Computed values

We ran r2SCAN on Mg2Zn3O5 (R-3m, rhombohedral) and found that its volume is 9.6 Å³ per atom. When BeMgSi2As4 (I-42m, tetragonal) is calculated with PET-OMAD-S (machine-learned potential), the lowest optical phonon at the zone centre (negative if imaginary) is 85.81 cm⁻¹. When ScZn2 (Cmmm) is calculated with PET-MAD-S 1.6 (machine-learned potential), the volume is 17.1 Å³ per atom. We ran PET-MAD-S 1.6 (machine-learned potential) on Fr2Na3Br2Cl3 (Cm, monoclinic) and found that its shear modulus (Hill average) is 6.39 GPa, its Young's modulus (Hill average) is 17.04 GPa, its highest zone-centre vibration of the computed cell is 181.0 cm⁻¹, its energy of mixing from Fr2Na3Br5 and Fr2Na3Cl5 in the C2/m structure is 1.697 meV/atom, its Poisson's ratio (Hill average) is 0.333 and its longitudinal speed of sound in a polycrystal is 2.559 km/s. We ran HISS+SOC on LuRu3B (Pm-3m, cubic) (keeping the HfRu3B lattice) and found that its lowest optical phonon at the zone centre (negative if imaginary) is 141.2 cm⁻¹. When SnSi5C4Ge2 (P3m1, trigonal) is calculated with PBEsol, the elastic constant C33 is 289.4 GPa, the elastic constant C44 is 12.77 GPa, the Poisson's ratio (Hill average) is 0.374 and the Vickers hardness (empirical estimate) is 5.368 GPa. We ran mBEEF on CoNi2Ga (P4/mmm, tetragonal) and found that its density of states within about 0.2 eV of the Fermi level is 0.531 states/eV per atom, its mean Fermi velocity is 2.935 10⁵ m/s, its spin polarisation near the Fermi level is -59.84 % and its largest spin moment on one atom is 1.740 μB. We ran PBEsol on BaMg3Se4 (P63/mmc, hexagonal) and found that its elastic Debye temperature is 304.2 K. We ran HSE06 on In6Al2N5As3 (Cm) and found that its volume is 17.9 Å³ per atom. When MgBe3Se3Te (Pmm2) is calculated with rMS-RPBEl, the formation energy is -0.77 eV per atom. We ran SevenNet-0 (machine-learned potential) on CaCdAsH (P63mc, hexagonal) and found that its formation energy is -0.58 eV per atom. We ran GAM on InGaBP3 (P63mc, hexagonal) and found that its lowest optical phonon at the zone centre (negative if imaginary) is 44.87 cm⁻¹.